| Crystal | Case | Method | Remark | Nuclear quadrupole coupling constant C_Q of ¹⁷O [MHz] | EFG tensor asymmetry |
|---|---|---|---|---|---|
| amorphous InGaZnO<sub>4</sub> | O atom (bonded to 2 In, 1 Ga and 1 Zn; 3.92 Å from the defect) at interstitial H (charge +1; as a hydroxyl; nearest metals In at 2.4 Å, Zn at 2.5 Å, Zn at 2.6 Å, In at 2.6 Å and Ga at 2.7 Å) | r²SCAN | such values missed their lab check; a learned potential made the glass | -2.51 | 0.69 |